DFT results

1. tetragonal PbPa₂O₆ [I4/mmm, tetragonal]: DFT-r2SCAN crystallographic density Dx 10.09 g/cm³, decomposition energy (negative if stable) 19 meV per atom, energy of cohesion 6.92 eV atom⁻¹
2. monoclinic KMg₂(BF₄)F₄ [P2₁/m, monoclinic]: DFT-r2SCAN crystallographic density Dx 2.57 g/cm³, decomposition energy (negative if stable) 81 meV per atom, energy of cohesion 4.92 eV atom⁻¹
3. KGd3O2NBr3 [Fmmm]: r²SCAN+rVV10 crystallographic density Dx 5.59 g/cm³, decomposition energy (negative if stable) 69 meV per atom, energy of cohesion 5.49 eV atom⁻¹
4. Mn(SeO3)(SeO4) [P-3]: r²SCAN+U+rVV10 crystallographic density Dx 4.22 g/cm³, decomposition energy (negative if stable) 83 meV per atom